Task: estimate the HSE06 hybrid DFT result for BaPt(AsO4)2 [C2/m].
Answer: calculated band gap 3.34 eV

Task: estimate the r2SCAN meta-GGA result for Re₂LuBa₄O₁₂ [#166].
Answer: saturation magnetisation μ_0M_s 0.043 T and spin polarization P at the Fermi energy 96 %

Task: estimate the r2SCAN meta-GGA result for PbTlBa₂ [#11].
Answer: ⟨V_Bader⟩(Ba) 33.9 Å^3, ⟨V_Bader⟩(Tl) 47.5 Å^3 and ⟨V_Bader⟩(Pb) 52.0 Å^3

Task: estimate the r2SCAN+rVV10 result for C₂₁H₁₈O₇ [#1].
Answer: electron band mass 20.00 m0